a (11-20)-oriented PtPd2Ge4 surface (R-3m) (thickness t = 9.8 Å) was studied in GGA-PBEsol, where its work function equals 4.71 eV.

A (110) film of Y5Te (about 13 Å thick, with Sc for the outermost Y) was studied in r2SCAN meta-GGA, where its work function equals 2.92 eV.

Within GGA-PBEsol, a (110)-oriented Sc5Co2 surface (C2/c) (thickness t = 10.8 Å) is found to have a work function of 3.21 eV.

Within GGA-PBEsol, a (11-20)-oriented CuCrS2 surface (R3m) (thickness t = 3.5 Å) is found to have a work function of 4.85 eV.

Within GGA-PBEsol, a (110)-oriented Ti3RuPd4 surface (P4/mmm) (thickness t = 6.7 Å) is found to have a work function of 4.58 eV.

S at the Se position (S_{Se}) in a sheet of Ta2BSe2 (1/14 substitution) was studied in TASK (remark: doubtful), where its work function equals 5.09 eV.

a (110)-oriented Ti4Nb3 surface (I4/mmm) (thickness t = 6.9 Å) was studied in r2SCAN+D3(BJ), where its work function equals 4.63 eV.

A (001) surface slab of CoNi2 (roughly 10 Å in thickness, outermost Ni sites occupied by Pt) was studied in HSE06 hybrid DFT, where its work function equals 4.92 eV.

a (110)-oriented Ti2Ni3Si4 surface (Cmce) (thickness t = 7.0 Å) was studied in r2SCAN+rVV10, where its work function equals 4.70 eV.

a (11-20)-oriented Sr2CuSi surface (R3m) (thickness t = 6.2 Å) was studied in r2SCAN+SOC, where its work function equals 2.81 eV.

a (110)-oriented Hf6N5 surface (C2/m) (thickness t = 4.6 Å) was studied in r2SCAN+rVV10, where its work function equals 3.72 eV.

Within r2SCAN meta-GGA, a (001)-oriented MgSc3Zn surface (Cmcm) (thickness t = 9.4 Å) is found to have a work function of 3.56 eV.

The (001) surface of Ta2WC3 (I4/mmm) (19.8 Å film) was studied in GGA-PBEsol, where its work function equals 4.01 eV.

Within r2SCAN meta-GGA, the (110) surface of Sc5SiS4 (I4/m) (5.8 Å film) is found to have a work function of 2.77 eV.

a (110)-oriented WPt2Ge3 surface (Pmc21) (thickness t = 10.1 Å) was studied in r2SCAN meta-GGA, where its work function equals 4.81 eV.

a (001)-oriented CoCrP2 surface (P21/m) (thickness t = 17.3 Å) was studied in r2SCAN meta-GGA (remark: doubtful: the cells may be in different spin or electronic states, so their differences needn't come from the stated change), where its work function equals 5.34 eV.

a (11-20)-oriented PtAu3 surface (P-6m2) (thickness t = 4.2 Å) was studied in HSE06 hybrid DFT, where its work function equals 4.93 eV.

Within vdW-DF-cx, a (010)-oriented Sc6Te2Se surface (C2/m) (thickness t = 5.7 Å) is found to have a work function of 2.81 eV.

a (110)-oriented Pd2Au8Ag surface (C2/m) (thickness t = 7.8 Å) was studied in optB88-vdW, where its work function equals 5.03 eV.

Within BEEF-vdW, the (001) surface of Sc5ZrRu6 (Immm) (20.2 Å film) is found to have a work function of 4.21 eV.

a (010)-oriented Rh5Sn surface (C2/m) (thickness t = 5.8 Å) was studied in r2SCAN meta-GGA, where its work function equals 4.92 eV.

The (11-20) surface of WTi2VC4 (R3m) (4.5 Å film) was studied in HSE06 hybrid DFT, where its work function equals 4.28 eV.

a (110)-oriented Ti3TaRu2 surface (P4/mmm) (thickness t = 6.5 Å) was studied in r2SCAN+SOC, where its work function equals 4.42 eV.

Within GGA-PBEsol, a (100)-oriented Pd8Au2Te surface (C2/m) (thickness t = 6.9 Å) is found to have a work function of 5.14 eV.